Calculated properties

With DFT (PBEsol), we obtain for a neutral Ag-on-Sb antisite (site 2 of 2) in AgSbTe2 (P-3m1) (36-atom cell) a density of states N(E) averaged over approximately E$_F$ ± 0.4 eV of 0.450 states/eV per atom.
Calculations on Ta3V3Rh2 (R32) with DFT (PBEsol) (remark: doubtful: the average over energy may be far from the value at the Fermi level itself, and can even change the other way) yield a density of states N(E) averaged over approximately E$_F$ ± 0.4 eV of 0.887 states/eV per atom.
Calculations on substitutional selenium on the phosphorus site (site 3 of 3) in Ni$_4$La$_2$GeP$_3$ (Cmm2, No. 35) (1 out of 9) with DFT (LDA) yield a density of states N(E) averaged over approximately E$_F$ ± 0.4 eV of 0.579 states/eV per atom.
With hybrid DFT (HSE06), we obtain for substitutional zirconium on the hafnium site in GaHf$_2$N (R$\bar{3}$m, No. 166) (1 out of 14) a density of states N(E) averaged over approximately E$_F$ ± 0.4 eV of 0.286 states/eV per atom.
Calculations on substitutional cadmium on the aluminum site (10-fold site) in AlLa (Cmcm, No. 63) (1 out of 16) with HISS yield a density of states N(E) averaged over approximately E$_F$ ± 0.4 eV of 0.435 states/eV per atom.
Calculations on As substituting for P in CaCu2P2 (I4/mmm) (1 in 18) with r2SCAN+SOC yield a density of states N(E) averaged over approximately E$_F$ ± 0.4 eV of 0.247 states/eV per atom.
With N12, we obtain for AlCoNb (Pnma, No. 62) a density of states N(E) averaged over approximately E$_F$ ± 0.4 eV of 0.786 states/eV per atom.
With DFT (PBEsol), we obtain for I substituting for Te in Nb3Te (Pm-3n) (1 in 8) a density of states N(E) averaged over approximately E$_F$ ± 0.4 eV of 0.546 states/eV per atom.